Computed values

Crystal, System, Method, Remark, Result
the reaction SiH3Cl* → SiH3* + Cl* on Si-terminated NiSi2(111) precovered with 15.6 Ni per nm², 1.15 nm² cell, rev-vdW-DF2, this method missed its lab check on clean surfaces' barriers, activation barrier from the adsorbed reactant 0.33 eV; reverse activation barrier from the separately adsorbed products 0.50 eV; energy of the transition state relative to the gas-phase reactant -1.47 eV
surface step SiI2OCH(CH2N(CH3)2)(CH3)* → SiIOCH(CH2N(CH3)2)(CH3)* + I* on the Ni/Si-terminated NiSi(010) surface (axes b < a < c), -, RPBE//rev-vdW-DF2, "the surface itself rearranges; may include a sideways shift of the top layer, which this method favours", activation barrier from the adsorbed reactant 0.15 eV
reaction TiCpCl* → Ti(Cp)* + Cl* on Si/Ti-terminated Ti5Si3(0001), -, r2SCAN+rVV10//rev-vdW-DF2, "the same calculation in rev-vdW-DF2 missed its lab check; run without spin, with rev-vdW-DF2's change with spin added; the program warned about an electronic state", activation barrier from the adsorbed reactant 0.50 eV
the reaction Ni(CH2CHCH2)(Cp)* → Ni(cyclo[CCHCHCHCH])(CH2CHCH2)* + H* on Al/Ni-terminated NiAl(110) precovered with 3.0 (Cp) per nm², 1.64 nm² cell, RPBE//rev-vdW-DF2, "the reactant is unbound in this method, so this means little", activation barrier from the adsorbed reactant 2.56 eV
the reaction HfH(NH2)(Cp)* → HfH(NH2)* + (Cp)* on Hf/N-terminated HfN(100), -, rev-vdW-DF2, this method missed its lab check; a much lower path may exist; DFT didn't follow the whole path, activation barrier from the adsorbed reactant 1.56 eV
the reaction RuCl2(CO)3* → RuCl(CO)3* + Cl* on Ru(0001) precovered with 9.8 H per nm², 1.02 nm² cell, RPBE//rev-vdW-DF2, -, "activation barrier from the adsorbed reactant 0.06 eV; energy of the transition state relative to the gas-phase reactant -1.42 eV; energy of the transition state less that on the clean surface, both relative to the gas 1.27 eV"
the reaction Zr(CH3O)(MeCp)2* → Zr(MeCp)2* + CH3O* on Al-terminated D023-ZrAl3(110), -, r2SCAN+rVV10//rev-vdW-DF2, "the same calculation in rev-vdW-DF2 missed its lab check; the barrier may be far too high, as the path may not begin at the reactant's lowest pose", activation barrier from the adsorbed reactant 1.32 eV
"loss of one H atom from adsorbed CH3N(CH2)CHCH to the Co/Si-terminated CoSi2(110) surface, leaving CH3N(CH)CHCH* and H*", -, RPBE//rev-vdW-DF2, -, activation barrier from the adsorbed reactant 0.25 eV
"loss of one F atom from adsorbed AlHF2 to the Al/Ru-terminated RuAl(110) surface, leaving AlHF* and F*", -, rev-vdW-DF2, this method missed its lab check; the top lies below the separated reactants or products, activation barrier from the adsorbed reactant 0.49 eV; energy of the transition state relative to the gas-phase reactant -2.21 eV
reaction SiC(CH3)(CHC(CH3)(O))(O)* → acac* + Si* on Rh(100), acac: acetylacetonate, rev-vdW-DF2, this method missed its lab check, activation barrier from the adsorbed reactant 0.06 eV
SiBrI2* dissociation into SiI2* and Br* on the Si-terminated C49-TiSi2(021) surface (a < c < b), -, RPBE//rev-vdW-DF2, the surface itself rearranges; an adsorbate has partly split, activation barrier from the adsorbed reactant 0.48 eV
the reaction Al(N(CH3)2)2(EtCp)* → Al(N(CH3)2)2* + (EtCp)* on Al/Co-terminated CoAl(110), -, optB88-vdW//rev-vdW-DF2, "the same calculation in rev-vdW-DF2 missed its lab check; an adsorbate's ring lies on the surface, and has nearly left its metal", activation barrier from the adsorbed reactant 0.41 eV
reaction Al(iPr-amd)Cl* → Al(iPr-amd)* + Cl* on Al-terminated Ni2Al3(10-11), "iPr-amd: N,N'-diisopropylacetamidinate", RPBE//rev-vdW-DF2, -, activation barrier from the adsorbed reactant 0.60 eV
conversion of adsorbed Ir(acac)(CO)2 into Ir(CH3C(O)CC(CH3)O)(CO)2* and H* on Ir(111) pre-covered with 11.2 Al atoms nm⁻², "1.61 nm² cell, acac: acetylacetonate", optB88-vdW//rev-vdW-DF2, "the same calculation in rev-vdW-DF2 missed its lab check on clean surfaces' barriers; the surface itself rearranges; a bond is so stretched that an adsorbate may be little more than its pieces; the layer rearranges into a higher form than its reference, and a lower one may exist; it may split as it lands; the barrier may be far too high, as the path may not begin at the reactant's lowest pose; the search may have missed a lower arrangement of the layer; the barrier may be too low, as DFT didn't follow the whole path", activation barrier from the adsorbed reactant 1.32 eV
the reaction CHOH* → HCO* + H* on Si-terminated Mo5Si3(110), -, optB88-vdW//rev-vdW-DF2, the same calculation in rev-vdW-DF2 missed its lab check, activation barrier from the adsorbed reactant 0.81 eV
reaction SiCl4* → SiCl3* + Cl* on Si-terminated IrSi(011) (axes b < a < c) precovered with 7.6 Si per nm², 1.57 nm² cell, optB88-vdW//rev-vdW-DF2, the same calculation in rev-vdW-DF2 missed its lab check on clean surfaces' barriers; the saddle is mainly another motion than the bond's breaking, activation barrier from the adsorbed reactant 0.45 eV; energy of the transition state relative to the gas-phase reactant -0.08 eV